Simulation summary

Within DFT (PBEsol), the (100) surface plane of orthorhombic Cu2Y3 (space group Cmmm) (film 8.9 angstroms in thickness) is found to have a surface energy σ of 1.2 J m-2.
The (001) surface plane of orthorhombic Ga2NiY (space group Cmcm) (film 9.9 angstroms in thickness) was studied in SOGGA (remark: doubtful: it includes the strain energy of another functional's geometry), where its surface energy σ equals 1.8 J m-2.
The (001) surface of LaPtGe2 (space group Cmcm) (8.8 Å film) was studied in r2SCAN meta-GGA, where its surface energy σ equals 1.0 J m-2.
Within rSCAN, the (010) surface plane of monoclinic Al2AsGaSb2 (space group Cm) (film 8.5 angstroms in thickness) (remark: doubtful: it includes the strain energy of another functional's geometry) is found to have a surface energy σ of 0.6 J m-2.
Within r2SCAN meta-GGA, the (110) surface plane of cubic Cs2F6IrK (space group Fm-3m) (film 6.4 angstroms in thickness) is found to have a surface energy σ of 0.4 J m-2.
Within vdW-DF3-opt2, the (110) surface plane of tetragonal AgCa3In2 (space group P4/mmm) (film 5.2 angstroms in thickness) (remark: doubtful: it includes the strain energy of another functional's geometry) is found to have a surface energy σ of 0.7 J m-2.
Within PET-MAD-S 1.6 (machine-learned potential), the (010) surface plane of monoclinic Ag2Al (space group Cm) (film 5.8 angstroms in thickness) is found to have a surface energy σ of 1.1 J m-2.
The (10-10) surface of Mg4Rh2PtAu (space group R-3m) (5.1 Å film) was studied in HSE06 hybrid DFT (remark: doubtful: it includes the strain energy of another functional's geometry), where its surface energy σ equals 1.7 J m-2.
The (11-20) surface plane of hexagonal OSc2Zr (space group P6_3/mmc) (film 6.3 angstroms in thickness) was studied in MACE-MPA-0 (machine-learned potential), where its surface energy σ equals 1.4 J m-2.
The (100) surface plane of monoclinic niobium diarsenide (space group C2/m) (film 8.1 angstroms in thickness) was studied in PET-OMat-S (machine-learned potential), where its surface energy σ equals 1.1 J m-2.
Within WC, the (101) surface plane of paratellurite (tellurium dioxide) (film 12.2 angstroms in thickness) (remark: doubtful: it includes the strain energy of another functional's geometry) is found to have a surface energy σ of 0.6 J m-2.
The (100) surface plane of triclinic Ca2MoN3 (space group P-1) (film 9.8 angstroms in thickness) was studied in vdW-DF-C09 (remark: doubtful: it includes the strain energy of another functional's geometry), where its surface energy σ equals 1.4 J m-2.
The (100) surface plane of m-hafnia (film 10.0 angstroms in thickness) was studied in PET-OMAD-S (machine-learned potential), where its surface energy σ equals 1.8 J m-2.
The (11-20) surface plane of trigonal CoGePt (space group P3m1) (film 6.1 angstroms in thickness) was studied in r2SCAN meta-GGA, where its surface energy σ equals 1.4 J m-2.
Within PET-OMat-S (machine-learned potential), the (010) surface plane of monoclinic BaBiGePt2 (space group P2_1/m) (film 4.7 angstroms in thickness) is found to have a surface energy σ of 0.4 J m-2.
The (110) surface plane of NaCl-type cerium nitride (film 5.3 angstroms in thickness) was studied in DFT (PBEsol), where its surface energy σ equals 2.0 J m-2.
Within r2SCAN+D3(BJ), the (010) surface plane of monoclinic Ga5InMg6 (space group C2/m) (film 6.4 angstroms in thickness) (remark: doubtful: it includes the strain energy of another functional's geometry) is found to have a surface energy σ of 0.9 J m-2.
Within DFT-LDA, the (001) surface plane of monoclinic O5Ru2 (space group C2/m) (film 9.7 angstroms in thickness) (remark: doubtful: it includes the strain energy of another functional's geometry) is found to have a surface energy σ of 1.0 J m-2.
Within optPBE-vdW, the (11-20) surface of TiRhZn (space group P-3m1) (8.7 Å film) (remark: doubtful: it includes the strain energy of another functional's geometry) is found to have a surface energy σ of 1.6 J m-2.
The (110) surface plane of tetragonal FeTi2 (space group I4/mmm) (film 10.4 angstroms in thickness) was studied in HSE06 hybrid DFT (remark: doubtful: it includes the strain energy of another functional's geometry), where its surface energy σ equals 2.3 J m-2.
The (10-10) surface of MnAl5 (space group P6322) (12.4 Å film) was studied in DFT (PBEsol) (remark: doubtful), where its surface energy σ equals 1.7 J m-2.
Within HSE03, the (11-20) surface plane of trigonal Al2C2Ti3W (space group P3m1) (film 4.5 angstroms in thickness) (remark: doubtful: it includes the strain energy of another functional's geometry) is found to have a surface energy σ of 2.7 J m-2.
The (10-10) surface of YPtSn (space group P-62m) (19.3 Å film) was studied in SOGGA (remark: doubtful: it includes the strain energy of another functional's geometry), where its surface energy σ equals 1.5 J m-2.
The (11-20) surface plane of rhombohedral AgBaZn2 (space group R3m) (film 6.7 angstroms in thickness) was studied in r2SCAN+SOC, where its surface energy σ equals 0.6 J m-2.